DFT results

## ThNi2Ge2 [I4/mmm, No. 139], +1.5% biaxial strain in the (001) plane
SevenNet-l3i5 (machine-learned potential) results
volume: 17.2 Å³/atom

## Nb3AsP2 [Cm, No. 8], Cm order with 25% unlike pairs
TPSS results
computed band gap: 0.00 eV